First-principles data

When tetragonal ordered Al$_{0.5}$Ga$_{0.5}$Sb (P$\bar{4}$m2, tetragonal) is calculated with DFT-LDA, the energy of mixing ΔE$_{mix}$ (reference states: GaSb and AlSb, both in space group F$\bar{4}$3m) is 4.452 meV/atom.